With r2SCAN, we obtain for Sr2ThLi2Se5 (space group C2/m) (on the lattice of Sr2ThLi2S5) a low-frequency dielectric constant of 13.1.

Calculations on lanthanum scandate (space group P63/mmc) with r2SCAN yield a low-frequency dielectric constant of 18.8. Measurements on LaScO3 (Pnma) find a static permittivity of 30 (298 K).

Calculations on Al2 Cs2 S1 Sb2 (space group C2/m) with r2SCAN yield a low-frequency dielectric constant of 10.2.

Calculations on ordered In0.25Al0.75P (space group Pmm2) with r2SCAN yield a low-frequency dielectric constant of 10.2.